gas-phase reaction Hf(CH3)2Cp2 + Si(OH)2(OSiH3)2 → Hf(OSi(OH)(OSiH3)2)(CH3)Cp2 + CH4, second reactant: a molecular model of a geminal silanol; surface modeled: silica / transition-state theory with Eckart tunneling on PW6B95-D3(BJ)//ωB97X-D3(BJ) (remark: not checked against measurements) / log10 of the bimolecular rate constant in cm³/(molecule·s) at 100 °C (high-pressure limit) -17.6 / log10 of the bimolecular rate constant in cm³/(molecule·s) at 200 °C (high-pressure limit) -17.8 / log10 of the bimolecular rate constant in cm³/(molecule·s) at 300 °C (high-pressure limit) -17.9 / log10 of the bimolecular rate constant in cm³/(molecule·s) at 400 °C (high-pressure limit) -17.9
surface reaction CH₃CH₂I_ads → CH₂CH₂I_ads + H_ads on Ru(0001) with 5.9 × 10¹⁴ cm⁻² of preadsorbed CH₃, 1.02 nm² cell / rev-vdW-DF2 (remark: this method missed its lab check on clean surfaces' barriers; an adsorbed state may be short-lived; the saddle is mainly another motion than the bond's breaking; further bonds break past the saddle; the top lies below the separated reactants or products) / Ea of the reverse step, with the products adsorbed apart as the reference -0.20 eV
wurtzite GaN alloyed with Lu at 41.7% of the cation sites, stress-free, one quasi-random Ga28Lu20N48 cell, uniform polarization reversal through the layered hexagonal structure / r²SCAN+rVV10 / VTS per cation 25.78 Å3 / axial ratio c/a of the saddle-point configuration 1.308 / theoretical energy gap (at the transition state) 1.48 eV
one Ta atom on free-standing pristine monolayer 1T-HfSe2, where it lands, in a periodic sheet of 48 atoms / HSE06+rVV10 on r²SCAN+rVV10 geometries / highest occupied eigenvalue aligned to the electrostatic vacuum potential on the atom's side -5.28 eV / ε_LUMO relative to E_vac on the atom's side -4.70 eV
α-cristobalite SiO₂(101) with 4.9 single Si-OH groups per nm², reaction O-H* + SiMe3(NC4H8) → O-SiMe3* + pyrrolidine (first ligand exchange), 1.63 nm² cell / RPBE//r²SCAN+rVV10 (remark: not checked against measurements; the by-product is still bonded) / energy change from separated reactants to products still adsorbed on the surface 0.73 eV
one molecule of Cl₂ on freestanding holey graphene with one carbon hexagon removed and the 6 C atoms bordering the hole exchanged for O / RPBE-D3(0) on r²SCAN+rVV10 geometries (remark: r2SCAN+rVV10 missed its lab check on the few such cases measured; partly strain, at r2SCAN+rVV10's lattice constant) / relative energy of the membrane-crossing TS (free gas + sheet = 0) 0.71 eV / energy barrier Eb for crossing the membrane from the physisorption well 0.91 eV / barrier height from the potential well within the aperture to the top of the permeation energy profile 0.245 eV
β-Si₃N₄(0001) surface terminated with 6.0 NH₂ and 6.0 NH per nm², band of the N-H stretch of hydrogen-bonded NH2 bonded to two Si (the higher in wavenumber of 2 such; one mode per cell) at the reacting site before the step N-MoF5* + N2H4 → N-MoF4(NHNH2)* + HF (earlier: MoF6 binds at N-H and loses F as HF; one surface proton had also moved), 1.5 nm² cell / PBEsol (remark: not checked against measurements) / infrared intensity I⊥ (per cell, field perpendicular to the surface plane) 180 km/mol
gas-phase dissociative ionization e⁻ + BF3(py) → BF2(py) + F⁺ + 2 e⁻, py: pyridine / ωB97M-V//ωB97X-D3(BJ) (remark: not checked against measurements) / 0 K thermochemical threshold energy 23.18 eV
amorphous indium-gallium oxide (1:5 In:Ga), Ga atom (bonded to 4 O at 1.80 to 1.89 Å), defect-free, quenched sample 2 / LAK on r²SCAN geometries (remark: such values missed their lab check; a learned potential made the glass) / ⁷¹Ga C_Q -18.1 MHz
Mo(110) clean surface, reaction Hf(NMe2)4 → Hf(NMe2)3* + NMe2* (dissociative adsorption), 1.12 nm² cell / r²SCAN+rVV10 (remark: this method missed its lab check on barriers; a higher saddle may lie on the way; the saddle covers only a later part of the step) / transition-state energy relative to the adsorbed state 0.52 eV / ETS relative to separated reactants -3.20 eV / activation energy of the reverse reaction 0.64 eV
SiF₃(CH₂SiH₃) + H₂O → SiH₃(CH₃) + SiF₃(OH) (in water), undissociated molecules at 1 mol/L in pure water, no explicit solvent / ωB97M-V/SMD//B3LYP-D4 (remark: checked against only a few measurements) / Gibbs free energy of reaction at 25 °C -81.6 kJ/mol / electronic energy difference ΔEel (products minus reactants) -67.6 kJ/mol
diamond cubic Si (space group Fd-3m), Al on Si's site next to a vacancy of Si, charge 0, spin 1/2, about C2h symmetry, nucleus: Si with 3 Si at 2.36 to 2.40 Å and 1 Al at 2.77 Å, with the most spin, mean of 2 alike / DD-PBE0 on HSE06 geometries (remark: sensitive to the k-mesh) / spin density integrated over the atom's Voronoi cell 0.153 electrons